We ran PBEsol on a neutral missing Al atom (next to 12 Al) in GaAl₆ in C2/m, monoclinic (cell size N_atoms = 35) and found that its average DOS within approximately ±0.4 eV of the Fermi level is 0.406 states/eV per atom.
When LiTi₂O₄ spinel is calculated with LDA, the average DOS within approximately ±0.4 eV of the Fermi level is 0.369 states/eV per atom.